Calculated properties

With DFT (LDA), we obtain for a 2D form of Mn2SSe2 a work function φ of 5.3 eV.
Calculations on a 2D form of TaSe2 (2L, parallel, top-layer Se over bottom-layer Ta) with vdW-DF3-opt2 yield a work function φ of 5.0 eV.
With rev-vdW-DF2, we obtain for a 2D form of HfBiTe (bilayer, parallel stacking, Te over Te) (remark: doubtful) a work function φ of 4.8 eV.